Calculated properties

We ran GGA-PBEsol on Mo substituting for V in VCrB2 (Amm2) (1 in 7) and found that its D(E) averaged from about 0.4 eV below to about 0.4 eV above E$_{F}$ is 0.544 states/eV per atom.

We ran MACE-MPA-0 (machine-learned potential) on Mg$_{4}$NiPtS$_{8}$ (C2/m) and found that its transverse elastic wave velocity in the polycrystal is 1.987 km s⁻¹ and its θ$_{D}$^el is 245.2 K.

When the neutral Vac$_\text{Y}$ defect (12-fold site) in Y$_{3}$Ru$_{3}$Ga$_{8}$ (C2/m) (28-atom supercell, elemental reference states) is calculated with HSE (remark: doubtful: it includes the strain energy of another functional's geometry), the formation energy E$_{f}$ is 4.60 eV.

We ran GW (G0W0 from PBEsol) on ordered Hf$_{0.75}$Zr$_{0.25}$O$_{2}$ (Amm2) and found that its calculated widest gap in the density of states around E$_{F}$ is 6.079 eV and its calculated electronic gap between occupied and empty levels is 6.079 eV.

When a neutral Sb-on-Te antisite (4-fold site) in a sheet of Sb2Te5 (35-atom cell, Sb-rich) is calculated with SOGGA (remark: doubtful: it includes the strain energy of another functional's geometry), the formation energy E$_{f}$ is 0.61 eV.

We ran r²SCAN on GdCoPb$_{2}$Si (Fmm2) and found that its mean atomic volume is 22.1 Å³ per atom.

We ran r²SCAN+SOC on Ta$_{4}$In (C2/m) and found that its calculated band-gap energy is 0.00 eV.

We ran PET-OMat-S (machine-learned potential) on a neutral Si-on-Ge antisite (site 1 of 3) in Ge3Sn2SiN8 (Pm) (28-atom cell, from the pure elements) and found that its formation energy E$_{f}$ is -2.56 eV.